First-principles data

compound, space group, case, theory, remark, result, observed
ScIr5PtSnB, "Imm2, No. 44", -, DFT (r2SCAN), -, volumetric mass density 16.84 g/cm³; cohesive energy 6.58 eV/atom; total DOS at the Fermi energy 0.422 per eV per atom, -
Zr6AlGe, "Cm, No. 8", -, DFT (r2SCAN), -, formation energy -0.4 eV/atom, -
YRhSb, "P-62m, No. 189", -, the RPA on formation and cohesion (on r²SCAN's orbitals), -, cohesive energy in the random-phase approximation 5.33 eV/atom; formation energy E_f at the RPA level -1.11 eV/atom, -
cesium auride (CsAu), "Cmcm, No. 63", treated as non-magnetic, DFT (r2SCAN), -, volumetric mass density 6.83 g/cm³; cohesive energy 2.41 eV/atom, "CsAu (CsCl type, Pm-3m): density = 7.065 g/cm³"
AlOsO4, "P21/c, No. 14", -, DFT (r2SCAN), -, volumetric mass density 8.02 g/cm³; ΔE vs. competing phases -10 meV atom⁻¹; cohesive energy 5.87 eV/atom, -
B1 rubidium fluoride (110), -, -, DFT (r2SCAN), -, surface energy σ 0.3 J m-2, -
Ti2CrSn4, "C2/c, No. 15", -, DFT (r2SCAN), -, highest magnetic moment on any atom 3.31 μB; μ0M 0.00 T; spin polarization ratio at the Fermi energy (absolute value) 0.00 %; E(lowest non-FM order) − E(FM) -218 meV per magnetic atom, -
Co8Ir2Pd9Sn, "P4/mmm, No. 123", -, DFT (r2SCAN), the magnetic order is undecided, highest magnetic moment on any atom 2.20 μB; μ0M 0.00 T; spin polarization ratio at the Fermi energy (absolute value) 0.00 %; E(lowest non-FM order) − E(FM) -4 meV per magnetic atom, -
LaMg2MnGaP4, "P21/m, No. 11", -, r²SCAN+rVV10, -, V/N 19 Å3/atom, -
Na6MgSi8, "Pa-3, No. 205", -, DFT (r2SCAN), -, formation energy 0.0 eV/atom, -
Au10Se15S7O21, "P1, No. 1", treated as non-magnetic, r²SCAN+rVV10, -, volumetric mass density 6.39 g/cm³; cohesive energy 3.69 eV/atom, -
W2S5, "P1, No. 1", -, r²SCAN+rVV10, -, volumetric mass density 6.35 g/cm³; ΔE vs. competing phases 10 meV atom⁻¹; cohesive energy 5.37 eV/atom, -
Fe2GaVO6, Pna21, -, r²SCAN+U, -, rigidity modulus 75 GPa; Young's modulus E 200 GPa, -
YNiHgZn3, "R3m, No. 160", -, DFT (r2SCAN), -, formation energy -0.3 eV/atom, -
LiZn2CoMn2O8, "C2221, No. 20", -, r²SCAN+U, -, ΔV/V0 on Li insertion (V0 = volume of the Li-free host) 0.4 %; V_avg for 100% Li extraction 4.86 V; mean binding energy Eb of the Li atoms 4.86 eV; decomposition energy after full lithium extraction (negative if stable) 69 meV atom⁻¹; largest strain induced by complete lithium deinsertion 0.6 %, -
CsBaYAl2V8Si14O46, P1, -, r²SCAN+U+rVV10, -, formation energy -2.9 eV/atom, -
Cu2Hf2O5, P-1, -, DFT (r2SCAN), -, calculated minimum direct energy gap 2.64 eV, -
ZnRuF7, "C2221, No. 20", -, r²SCAN+rVV10, -, highest magnetic moment on any atom 1.54 μB; μ0M 0.00 T; E(lowest non-FM order) − E(FM) -3 meV per magnetic atom, -
Cs2Ag2SiF12, C2/m, -, DFT (r2SCAN), -, calculated minimum direct energy gap 2.00 eV, -
MnCoB, Pnma, (001) surface, DFT (r2SCAN), -, surface energy σ 2.6 J m-2, -
InGeSi, "P-3m1, No. 164", -, DFT (r2SCAN), -, V/N 24 Å3/atom, -
Ag2PdAl, "F-43m, No. 216", -, DFT (r2SCAN), -, magnetization M 0.0 μB/atom, -
Co4AsO7, "F-43m, No. 216", -, r²SCAN+U, -, formation energy -1.1 eV/atom, -
Co3Ni (111), "I4/mmm, No. 139", -, DFT (r2SCAN), -, work function φ 4.6 eV, -
SrIn2WTe6, P1, -, DFT (r2SCAN), -, formation energy -0.6 eV/atom, -
Ni2Ir2S5, P63/mmc, -, r²SCAN+rVV10, -, magnetization M 0.0 μB/atom, -
LiSi2N3, "Cmc21, No. 36", -, hybrid DFT (HSE06), -, magnetization M 0.0 μB/atom, -
Ra2BaIrO6, R-3, -, DFT (r2SCAN), -, energy cost of O2 loss 4.14 eV per molecule; first-stage gravimetric O2 release capacity 4.6 %, -
Mn5BeB2 (310), "I4/mcm, No. 140", -, DFT (r2SCAN), -, work function φ 4.2 eV, -
beta-iron(III) oxide, -, -, r²SCAN+U, -, formation energy -1.7 eV/atom, "Fe2O3 (α, R-3c): formation enthalpy = -824.25 kJ/mol (298 K)"
ScCo2Ge (331), "Fm-3m, No. 225", -, DFT (r2SCAN), -, work function φ 3.6 eV, -
rocksalt zinc(II) oxide, -, -, DFT (r2SCAN), -, volumetric mass density 6.96 g/cm³; ΔE vs. competing phases 103 meV atom⁻¹; cohesive energy 3.69 eV/atom, density = 6.91 g/cm³ (rock salt); ZnO (P63mc): cohesive energy = 728.18 kJ/mol (enthalpy of atomisation at 298.15 K)